Computed values

HSE06 ΔSCF on r2SCAN geometries predicts that an O atom (neighbours Ga at 1.88 Å (which has 4 O), In at 2.16 Å (5 O), In at 2.19 Å (3 O), In at 2.40 Å (6 O); 2.51 Å from the defect) at an O vacancy holding two H (charge 0; as two H on metals; the missing O was bonded to 2 In and 1 Ga; nearest metals In at 1.8 Å, Ga at 2.0 Å, In at 2.9 Å, Zn at 3.1 Å and In at 3.3 Å) in amorphous InGaZnO_x (In/Ga/Zn molar ratio 3/1/1) (remark: not checked against measurements; a learned potential made the glass; includes a lasting rearrangement of the glass) has an O 1s chemical shift in binding energy, referenced to the average of all O sites in the defect-free film of 0.82 eV.

rev-vdW-DF2 predicts that the band of the Al-O stretch of OH bonded to Al and Zn (mixed with the Al-O stretch of OH bonded to Al and In; one mode per cell) at the reacting site after the step O-AlCl2* + H2O → O-AlCl(OH)* + HCl (earlier: AlCl3 monomer binds at O-H and loses Cl as HCl) on amorphous InGaZnO4 surface with 6.9 OH groups per nm² (1.2 nm² cell) (remark: such values missed their lab check in r2SCAN+rVV10; one small patch, and a learned potential made the glass; the product may have lower forms) has a harmonic frequency ω of 652 cm⁻¹.

RPBE on r2SCAN+rVV10 geometries gives single Sc atom on suspended h-BN monolayer with a tetravacancy centred on one N whose 6 edge atoms are each terminated by one H (remark: not checked against measurements; a trap on the path costs more to leave) an activation energy for penetration of the sheet from the site where it lands of 0.93 eV.

r2SCAN-D4/SMD//B3LYP-D4 gives the aqueous cleavage of the Y-O bond of Y(OH)2(H2O)-OY(OH)2(H2O) (a cluster model of Y2O3) by H3PO4 (3 further explicit waters, etchant at 1 mol/L, a path on which the metal first binds the new group) (remark: this method missed its lab check; the metal has fewer neighbors than in many solids, so may react far more easily than its film; the metal may hold too few waters; ωB97M-V's barriers on metals are below measured ones; forms with a further bridge, which can be much lower, were left out) a Gibbs free energy barrier at 25 °C (largest rise from the reactants or any preceding minimum, including off-path minima) of 47.3 kJ mol⁻¹.

ωB97X-D3(BJ) gives the transition state of the gas-phase protolysis TaH3(CH3O)2 + H2 → TaH4(CH3O) + CH3OH (singlet path) a breaking tantalum–oxygen bond distance of 2.09 Å, a MBO(Ta–O) for the breaking bond of 0.57, an interatomic distance of the H–H bond undergoing cleavage of 1.14 Å, a Mayer bond order of the scissile H–H bond of 0.37, a d(Ta–H) of the forming bond of 1.99 Å and a forming-bond Ta-H Mayer BO of 0.53.

RPBE//rev-vdW-DF2 gives the ALD surface step H2O* + Cl* → HCl* + OH* on Ir(111) with 7.8 nm⁻² of preadsorbed Cl (1.03 nm² cell) (remark: the barrier may be too high, as the path starts above the reactants' lowest state; the search may have missed a lower arrangement of the layer; it binds differently on the clean surface) a coverage-induced shift of the transition-state energy from its clean-surface value, both relative to the gas phase of 0.45 eV.

HSE06 predicts that C on Ga's site near the interface of Si3N4 on the polar faces of GaN (0.5 Å into the GaN from interface 1, the Ga face, (0001), of GaN against Si3N4) (remark: one site in one model; includes a wider rearrangement of the stack; this method missed its lab check) has a thermodynamic charge transition level ε(+1/-1) referenced to the GaN valence band maximum of 2.97 eV.

harmonic transition-state theory on r2SCAN+rVV10//rev-vdW-DF2 predicts that the reaction Cu(dmap)2* → Cu(dmap)* + dmap* on Al-terminated θ-CuAl2(001) precovered with 16.4 H per nm² (1.83 nm² cell, dmap: 1-dimethylamino-2-propoxide) (remark: the same calculation in rev-vdW-DF2 missed its lab check on clean surfaces' barriers; the surface itself rearranges; a bond is so stretched that an adsorbate may be little more than its pieces; the layer rearranges into a higher form than its reference, and a lower one may exist; an adsorbed state may be short-lived; it may split as it lands; may include a further rebuilding of the surface; may be too fast, as any rise to the separated fragments isn't counted) has a log10 k_fwd (s⁻¹) at 200 °C of 7.0, a log10 k_fwd (s⁻¹) at 300 °C of 8.0 and a log10 k_fwd (s⁻¹) at 400 °C of 8.8.

transition-state theory on r2SCAN+rVV10 gives a single Co adatom on one layer of pseudomorphic Ru on Mo(110) (remark: not checked against measurements; the adatom is partly embedded, or the surface buckles under it; probably depends on the cell's size; the added element's arrangement is assumed; the prefactor is assumed, and may be tenfold off) a kex per path, adatom ↔ surface atom (T = 25 °C) of 1.2 s⁻¹, a kex per path, adatom ↔ surface atom (T = 100 °C) of 540 s⁻¹, a kex per path, adatom ↔ surface atom (T = 250 °C) of 620000 s⁻¹ and a kex per path, adatom ↔ surface atom (T = 400 °C) of 3.3e+07 s⁻¹.

r²SCAN gives Ge diffusion along the coincident-site Ir(111)/SiO2(0001) heterointerface (O-terminated α-quartz SiO2) (matched at 13:4 surface cells, rotated by 13.9°, SiO2 strained by -0.4% and -0.4%) (remark: this method missed its lab check; an idealized interface; metastable, as the host can rebuild around the defect) a segregation energy relative to the most stable site in bulk Ir (negative = favourable) of -2.00 eV.

rev-vdW-DF2//r2SCAN+rVV10 predicts that the reaction Br* + H* → HBr(g) (recombinative desorption) at the two atoms of one dimer (C-Br and C-H) on diamond(001)-2×1 with the rest of the surface covered by H (1.01 nm² cell) (remark: not checked against measurements; the surface rearranged as it relaxed) has an E_rxn to fully separated products of 3.06 eV.

HSE06 predicts that the P-P pair (P_Si–P_Si) in quartz (SiO2) (space group P3221) (net spin 0 μB at charge +2 and 1 μB at charge +1) (remark: one charge is never the lowest (negative U); the pair isn't bound at some charges) has a mass-weighted atomic displacement between the relaxed +2 and +1 charge states of 5.37 amu^½ Å and a largest shift in atomic position between the relaxed +2 and +1 charge states of 0.62 Å.